HSE06 ΔSCF on r²SCAN+rVV10 geometries predicts that a Cl atom (in AlCl2; bonded to Al; accepting an H bond from O) of the adsorbed product of the step O-H* + AlCl3 → O-AlCl2* + HCl on a-Ta2O5 functionalized with OH at 4.7 groups/nm² (adsorbate coverage of 0.79 per nm²) (remark: its lab check passed, but had no case like this; one small patch, and a learned potential made the glass; the surface is metastable, as it has a lower form; the product may have lower forms) has a core-level Cl 2p3/2 binding energy (from the vacuum level of the adsorbate-free surface, calibrated to one measured line) of 203.15 eV.
rev-vdW-DF2 gives adsorbed HCOOH splitting into adsorbed HCO and OH on Ru(10-15) predosed with 1.8 PhEt per nm² (1.69 nm² cell, PhEt: ethylbenzene) (remark: this method missed its lab check on clean surfaces' barriers; an adsorbed state may be short-lived) an activation barrier from the adsorbed reactant of 0.28 eV.
PBEsol predicts that Mn replacing Si at the Ta-terminated WC-type TaN(0001)/C54 TiSi2(001) coincidence interface (1.38 nm² per solute atom, 7:19 coincidence of surface unit cells, 4.2° in-plane rotation, strain in TaN of -1.2% and -1.8%, a-axis shortest and c-axis longest) (remark: not checked against measurements; an idealized interface, with no sites tried inside the TaN; may depend strongly on the coverage; the solute relaxes over 1 Å off that site) has a segregation energy from a substitutional site in bulk TiSi2 (negative if bound) (most stable site) of -1.92 eV.
LAK on r²SCAN+rVV10 geometries predicts that MoTe2 (2H polytype, P63/mmc) containing 4.1×10²⁰ Br atoms per cm³ on 1.56% of its Te lattice sites (bulk layered, fixed cell of the undoped crystal (r2SCAN+rVV10), periodic neutral dopants, 3m site, SOC excluded) (remark: the same calculation in HSE06 missed its lab check; another form is close in energy, and other methods may prefer it) has an optical effective mass along c (undoped host with as many electrons in rigid bands) of 0.569 m_e and an optical effective mass perpendicular to c (undoped host with as many electrons in rigid bands) of 0.587 m_e.
PBEsol on r²SCAN geometries predicts that Ga diffusion via vacancies in cubic CoSi2 (space group Fm-3m) (replacing silicon, with a silicon-site vacancy as its partner) (remark: the same calculation in r2SCAN missed its lab check; a structure wasn't relaxed in its final electronic state; a saddle isn't fully relaxed; an upper bound) has an activation energy of diffusion at a fixed vacancy concentration of 1.52 eV.
harmonic transition-state theory on optB88-vdW//rev-vdW-DF2 predicts that the reaction Pt(CH3)2(CO)2* + H* → Pt(CH3)(CO)2* + CH4* on Si-terminated PtSi(011) (axes b < a < c) precovered with 2.5 H per nm² (slab area 1.58 × 10⁻¹⁴ cm² per cell) (remark: the same calculation in rev-vdW-DF2 missed its lab check on clean surfaces' barriers; it may split as it lands; may be too fast, as any rise to the separated fragments isn't counted) has a log10 of the forward rate constant in s⁻¹ (200 °C, per site at unit coverages) of 0.2, a log10 of the forward rate constant in s⁻¹ (300 °C, per site at unit coverages) of 2.5 and a log10 of the forward rate constant in s⁻¹ (400 °C, per site at unit coverages) of 4.1.
r²SCAN on HSE06 geometries predicts that the H_{i}–F_{O} center in zircon-type ZrSiO4 (charge -1, spin 1/2, about C1 symmetry, nucleus: O with 1 Si at 1.61 Å and 2 Zr at 2.19 Å, 2.19 Å from the atom with the most spin, the lower in isotropic coupling's size of 2 such) (remark: the sign means little, as η is near 1) has a quadrupole coupling eQVzz/h of ¹⁷O of -2.61 MHz.
HSE06 on r²SCAN geometries gives an In atom (bonded to 6 O at 2.12 to 2.38 Å) in a-InGaZnO (In:Ga:Zn = 2:1:3) (melt-quench model no. 6, without defects) (remark: such values missed their lab check, which had only other elements; a learned potential made the glass) a quadrupole coupling C_Q of ¹¹⁵In of 183 MHz.
HSE06 ΔSCF on r²SCAN geometries gives the B_{Be}–B_{Be} center in wurtzite BeO (charge 0, atom: B with 3 O at 1.51 to 1.69 Å and 1 B at 1.73 Å, part of the defect) (remark: such values missed their lab check, which had only other elements) a core-level B 1s binding-energy shift (relative to B on Be's site at charge +1) of -2.83 eV.
r²SCAN gives an O atom (bonded to 4 In; 3.54 Å from the defect) at interstitial H (charge +1; as a hydroxyl; nearest metals Ga at 2.4 Å, In at 2.6 Å, In at 2.6 Å, In at 2.7 Å and In at 2.9 Å) in amorphous oxide of In and Ga in the atomic ratio 1:1 (remark: such values missed their lab check; a learned potential made the glass) a quadrupole coupling C_Q of ¹⁷O of 1.56 MHz and a field-gradient asymmetry η of 0.85.
rev-vdW-DF2 predicts that CH3CCHCCH adsorbed on the (10-11) facet of Ni2Al3 with Al as the terminating layer (remark: this method missed its lab check) has a formation energy (against CH4(g) and H2(g)) of 4.58 eV.
r²SCAN-D4//ωB97X-D3(BJ) gives the gas-phase dissociative ionization e⁻ + Sn(OEt)4 → Sn(OEt)3⁺ + OEt + 2 e⁻ (remark: not checked against measurements; a structure keeps a stray imaginary mode) a thermochemical threshold energy at 0 K of 10.11 eV.
RPBE//rev-vdW-DF2 gives SiHCl3* → SiHCl2* + Cl* over RuSi(110) in the CsCl structure type, Ru/Si-terminated, carrying 3.1 PF3/nm² (slab area 0.97 × 10⁻¹⁴ cm² per cell) (remark: the path may rise further; only an estimate, as no saddle converged) a reverse activation barrier from the separately adsorbed products of 0.91 eV and an energy of the transition state relative to the gas-phase reactant of 1.54 eV.
r²SCAN predicts that the Si_2Ge≡Ge• dangling bond with added Cl, near the SiO2/relaxed Si0.25Ge0.75(001) interface (within Si0.25Ge0.75, 0.9 Å from interface no. 1) (remark: one site in one model; shallow levels aren't counted; a lower structure may be missing) has a stable charge across the gap of Si0.25Ge0.75 of 0.00 e.
PBEsol (partly with r²SCAN force constants) + T-matrix predicts that the Ir_{C} defect in cubic C (space group Fd-3m) (net charge +1 e) (remark: not checked against measurements; from a small supercell, whose images affect the defect strongly) has a lowest resonant phonon-scattering frequency (sharp or broad, from the scattering phase shifts) of 4.8 THz.
rev-vdW-DF2 gives Rh(acac)(cod) adsorbed on Rh(211) precovered with 4.5 Si per nm² (1.78 nm² cell, acac: acetylacetonate, cod: 1,5-cyclooctadiene) (remark: this method missed its lab check on clean surfaces; the clean surface was searched harder than the layer; it binds differently on the clean surface) a change in adsorption energy from the clean surface (positive if weaker) of 0.32 eV.
r²SCAN gives the Sr_{Hf}–Si_{Hf} center in o-HfO2 (space group Pca2_1) (charge -2, C1 symmetry, local vibrational mode: the highest of 3) a share of the mode's kinetic energy (on an O 1.66 Å from the defect's Si, the higher in share of 2 such) of 0.37, a share of the mode's kinetic energy (on an O 1.66 Å from the defect's Si, the lower in share of 2 such) of 0.32 and a share of the mode's kinetic energy (on the defect's Si) of 0.22.
r²SCAN gives a (01-12)-oriented hexagonal Mg surface (space group P6_3/mmc) (16.9 Å thick slab, stepped cleavage, 3.17 × 15.06 Å surface cell, Mg atom 1.13 Å below the topmost atom) a shortest Mg-Mg distance of 3.085 Å.
r²SCAN on HSE06 geometries predicts that Co on La's site in hexagonal La2O3 (space group P-3m1) (charge -2, spin 1, about C1 symmetry, nucleus: La with 7 O at 2.36 to 2.74 Å and 1 Co at 3.08 Å, 3.08 Å from the atom with the most spin) has a net spin on the atom (in its Voronoi cell) of -0.014 electrons.
r²SCAN+rVV10 gives an O atom (in OH; bonded to H, and to Ga of the surface) of reacted H2O (split into OH (on Ga) and H (on N)) on bare GaN(10-10) (coverage 1.01 per nm²) (remark: other products may be lower) a bond length O-H of 0.96 Å, a bond length O-Ga (to the surface) of 1.80 Å and a height above the adsorbate-free surface's top heavy atom of 1.8 Å.
LAK on r²SCAN geometries predicts that an O atom (bonded to 1 In and 2 Ga; 2.78 Å from the defect) at an O vacancy holding two H (charge 0; as two H on metals; the missing O was bonded to 3 In and 1 Ga; nearest metals Ga at 1.9 Å, In at 2.3 Å, In at 2.4 Å, In at 2.8 Å and Zn at 3.3 Å) in low-density amorphous structure of InGaZnO4 at 5.53 grams per cubic centimetre (remark: such values missed their lab check; a learned potential made the glass; includes a lasting rearrangement of the glass) has a quadrupole coupling C_Q of ¹⁷O of 5.18 MHz.
ωB97M-V/SMD//B3LYP-D4 with no outer waters predicts that the aqueous conversion of [Fe(C3H4N2)2(H2O)4]²⁺ (octahedral, quintet, ligand bound by 2 ring N, protonated at ring N ×2) to [Fe(C3H4N2)2(H2O)3]²⁺ (trigonal bipyramidal, quintet, ligand bound by 2 ring N, protonated at ring N ×2) (balanced by liquid water; ligand, in any protonation state: imidazole) (remark: not checked against measurements) has a standard Gibbs energy change at 25 °C of 10.2 kJ/mol.
HSE06-D3(BJ)//r²SCAN+rVV10 predicts that the etch reaction LiF(s) + 2 THF(g) → LiF(THF)2(g) of LiF (bulk) (space group Fm-3m) (remark: only r2SCAN+rVV10 has a lab check's verdict) has an overall reaction energy per atom removed of 1.49 eV.
r²SCAN predicts that the Pt_{i} defect in zinc-blende Ge0.5Si0.5 (ordered model, charge q = 0) (remark: rough, as an atom is too loosely held to be harmonic) has a stretching force constant between Pt and Si (the 3 nearest Si) of 5.6 eV/Å² and a stretching force constant between Pt and Ge (the 3 nearest Ge) of 5.4 eV/Å².
LAK on r²SCAN geometries predicts that an In atom (bonded to 6 O; to 5 O without the defect; 3.16 Å from the defect) at interstitial H (charge -1; as a hydroxyl; nearest metals Ga at 2.7 Å, Zn at 2.7 Å, In at 2.8 Å, In at 3.0 Å and In at 3.2 Å) in a-InGaZnO (In:Ga:Zn = 10:1:1) (remark: such values missed their lab check, which had only other elements; a learned potential made the glass; it may ionize in a larger cell; metals trap two of the electrons, and in HSE06 such forms are almost never as stable as charge +1; includes a lasting rearrangement of the glass) has a quadrupole coupling C_Q of ¹¹⁵In of 222 MHz.
r²SCAN molecular dynamics predicts that one impact of a neutral 25 eV Ar atom on AlN(0001) with every top Al capped, three quarters by NH2 and one quarter by NH3 (incident along the surface normal, aim point 0.1 Å from the topmost Al, trajectory 0.75 Å from one H (0.6 Å above the top) and 0.90 Å from another H (0.5 Å above the top), T = 0 K) (remark: not checked against measurements; one trajectory, not a mean) has an exit angle of the reflected Ar (from the normal) of 4 degrees and a scattering angle of the reflected Ar (from its incident direction) of 176 degrees.
ωB97M-V/C-PCM//B3LYP-D4 gives the formation of SiF3(OP(O)(OH)2) and Hf(OH)4 from SiF3(OHf(OH)3) and H3PO4 in water (non-ionized species at 1 mol·L⁻¹ in pure water, solvent not modeled explicitly) (remark: checked against only a few measurements) a Gibbs energy of reaction at 25 °C of 50.1 kJ/mol.
r²SCAN gives the Zr_{Y}–Si_{Y} center in cubic Y2O3 (charge 0, C1 symmetry, local vibrational mode: the highest of 3) a share of the mode's kinetic energy (on the defect's Si) of 0.40, a share of the mode's kinetic energy (on an O 1.70 Å from the defect's Si) of 0.34, a share of the mode's kinetic energy (on an O 1.71 Å from the defect's Si) of 0.15 and an angle of the motion from a ⟨110⟩ direction (for the defect's Si) of 11 degrees.
HSE06 gives the C_{O}–Be_{Ga} center in monoclinic Ga2O3 (energetically preferred configuration in each charge state) (remark: the pair may not be bound; not checked against measurements) a relaxation volume (charge -1, Fermi level at the valence band top) of -1.0 Å³, a relaxation volume (charge -1, Fermi level at the conduction band bottom) of -8.4 Å³, a slope of the formation energy with tensile biaxial strain in the (001) plane (charge -1, Fermi level at the valence band top) of -151 meV/% and a slope of the formation energy with tensile strain under uniaxial stress along [100] (charge -1, Fermi level at the valence band top) of -79 meV/%.
r²SCAN gives the H_{i}–Va_{Zn} center in zinc-blende ZnS (space group F-43m) (charge -1, C3v symmetry, local vibrational mode: the 3rd highest of 3, mostly of atoms other than the defect's H, 2-fold degenerate, in a phonon gap) a share of the mode's kinetic energy (on an S 1.36 Å from the defect's H) of 0.36, a share of the mode's kinetic energy (on a nearby S, the highest in share of 3 such) of 0.07, a share of the mode's kinetic energy (on a nearby S, the 2nd highest in share of 3 such) of 0.07, a share of the mode's kinetic energy (on a nearby S, the 3rd highest in share of 3 such) of 0.07 and a share of the mode's kinetic energy (on the defect's H) of 0.04.
harmonic transition-state theory on RPBE//rev-vdW-DF2 predicts that the reaction Hf(MeCp)2(NH)* → Hf(MeCp)2* + NH* on Hf/N-terminated HfN(100) (remark: an adsorbate's ring lies on the surface, and has nearly left its metal; the barrier may be far too high, as the path may not begin at the reactant's lowest pose) has a log10 of the forward rate constant in s⁻¹ (200 °C) of -8.4, a log10 of the forward rate constant in s⁻¹ (300 °C) of -4.6 and a log10 of the forward rate constant in s⁻¹ (400 °C) of -2.0.
DD-r²SCAN gives the N_{O} defect in monoclinic ZrO2 (space group P2_1/c) (oxygen site having 3 zirconium neighbours, mean distance 2.09 Å, excess of spin-up over spin-down worth 1 μB at charge 0 and 0 μB at charge -1, charge -1 relaxed to a metastable form) (remark: one charge is never the lowest (negative U); the host also self-traps holes; from an extrapolated curve; such barriers missed their lab check, and real ones can be far lower) a classical capture barrier from the configuration-coordinate curves (hole capture at charge -1) of 0.41 eV.